DFT (PBE) predicts that the (110) facet of RuFe2Ni [P4/mmm, no. 123] (6.3 Å film) has a surface energy γ of 2.1 J/m².
r2SCAN meta-GGA predicts that SnSiGe2 [P-4m2, no. 115] has a bulk modulus K of 67 GPa.
MACE-MPA-0 (machine-learned potential) gives ZrSc7N8 [Fm-3m] a V/N of 12 Å3/atom.
PBE0 gives In2GaP3 [P3m1, no. 156] a calculated width of the largest electronic gap close to EF of 2.115 eV and a calculated energy separation between the highest filled and lowest empty states of 2.115 eV.
DFT (PBEsol) gives the V_Al^{0} defect (site 2 of 4) in InAl2N3 [Cm, no. 8] (36-atom cell) a total spin moment ms of the cell of 3 μB and a maximum spin magnetic moment on a single atom of 0.441 μB.
DFT (PBE) gives the (100) facet of Zn5S4Te [I-4m2, no. 119] (4.0 Å film) a VBM depth below vacuum of 5.1 eV.
DFT (PBE) gives the (10-10) facet of WSiC2 [P63mc, no. 186] (13.4 Å film) a surface energy γ of 1.6 J/m².
r2SCAN meta-GGA predicts that Cs3Sn2PbBr9 [P-3m1, no. 164] has a CBM effective mass of 0.17 m_0.